## monoclinic La2Mo4O15 [#14]
GGA-PBEsol results
remark: without LO-TO splitting
maximum zone-center phonon frequency (no LO-TO splitting): 986 cm-1